Computed values

An ordered alloy with Be on 1 of 16 Ge sites in germanium (space group Fd-3m) (cell formula Ge15Be, SG F-43m, charge 0, shear plane (111), shear direction [11-2], other σij = 0) was studied in r2SCAN, where its separation of the germanium–beryllium neighbours most extended by the load when sheared to 17.5% strain equals 2.303 Å, its separation of the germanium–beryllium neighbours most extended by the load when sheared to 21% strain equals 2.321 Å, its separation of the germanium–beryllium neighbours most extended by the load when sheared to 24.5% strain equals 2.342 Å, its separation of the germanium–beryllium neighbours most extended by the load when sheared to 28% strain equals 2.366 Å, its separation of the germanium–beryllium neighbours most extended by the load when sheared to 31.5% strain equals 2.387 Å and its separation of the germanium–beryllium neighbours most extended by the load when sheared to 35% strain equals 2.409 Å.